| compound | symmetry | case | method | remark | E_form [eV/atom] |
|---|---|---|---|---|---|
| Ta4Mo3 | C2/m | - | vdW-DF3-opt1 | doubtful: it includes the strain energy of another functional's geometry | -0.2 |
| Sr3Cu2Sn4 | C2/m | - | BEEF-vdW | doubtful: it includes the strain energy of another functional's geometry | -0.4 |
| MgNi3PdAg4 | Imm2 | - | r²SCAN | - | 0.1 |
| Sc3IrRhCu | C2/m | - | SOGGA | doubtful: it includes the strain energy of another functional's geometry | -0.7 |
| tetragonal MnRh2Sb | - | - | BLYP | doubtful: it includes the strain energy of another functional's geometry | -0.1 |
| Ca2PdRh3Ge2P2 | C2 | - | MACE-MPA-0 (machine-learned potential) | - | -0.9 |
| Y3NiIn2Ga3 | P-62m | - | MACE-MPA-0 (machine-learned potential) | - | -0.5 |
| PbGe2Br6 | C2/m | - | HSE06 | doubtful: it includes the strain energy of another functional's geometry | -0.7 |
| Mg2Au3Ag3Hg | Cm | - | MACE-MPA-0 (machine-learned potential) | - | -0.2 |
| V2Ni10AsP | I4/mmm | - | HSE06 | doubtful: it includes the strain energy of another functional's geometry | -0.3 |
| Zr2Ru3PdSi3 | Amm2 | - | MACE-MPA-0 (machine-learned potential) | - | -0.8 |
| Tl2MnBr6 | Fm-3m | - | LDA | - | -0.9 |
| Au2BrI | P42cm | sheet, 1 layer | optB88-vdW | - | -0.1 |
| TiCoNi2Al2 | Cmmm | - | GGA-PBEsol | - | -0.6 |
| Ba4H4Se4I3Br | Cm | - | PET-OMat-S (machine-learned potential) | - | -1.3 |
| Ca3SeC3 | P-6m2 | - | WC | doubtful: it includes the strain energy of another functional's geometry | -0.6 |
| CdVO3 | P-1 | - | rev-vdW-DF2 | - | -2.0 |
| Pd2Au5AgHg | Cm | - | r²SCAN | - | -0.1 |
| Mg3Ga2Al | Ibam | - | rev-vdW-DF2 | doubtful: it includes the strain energy of another functional's geometry | -0.1 |
| YAgHfS4 | Imma | - | GGA-PBEsol | - | -1.5 |
| KRuO3 | R-3m | - | HSE06 | doubtful: it includes the strain energy of another functional's geometry | -1.1 |
| LiYCu2P2 | P-3m1 | - | optB88-vdW | doubtful: it includes the strain energy of another functional's geometry | -0.8 |
| Sr3Sn5 | Cmcm | - | HSE06 | - | -0.6 |
| Pd2InSb | P2_1/c | - | r²SCAN | - | -0.5 |
| Li3ClI2 | Imm2 | - | HSE06 | - | -1.6 |
| W4Ir5Zn | P4/mmm | - | r2SCAN+SOC | doubtful: it includes the strain energy of another functional's geometry | -0.3 |
| PtBiSe | P2_13 | - | PET-MAD-S 1.6 (machine-learned potential) | - | -0.4 |
| Sc2GeSe | R-3m | - | GGA-PBEsol | - | -1.3 |
| CoPdNi2 | P3m1 | - | HSE06 | doubtful: it includes the strain energy of another functional's geometry | -0.1 |
| Ni6SnTeSe | I4mm | - | LDA | doubtful: it includes the strain energy of another functional's geometry | -0.2 |
| BaCuO4 | P-1 | - | LAK | doubtful: it includes the strain energy of another functional's geometry | -1.4 |
| Li4Nb4SO7 | Cm | - | GGA-PBEsol | - | -2.3 |